First-principles data

compound  space group  system  functional  lowest optical phonon frequency at Γ (imaginary shown as negative) [1/cm]
PbCl2  P21/m  +1% biaxial strain in the (100) plane  hybrid DFT (HSE06)  33.15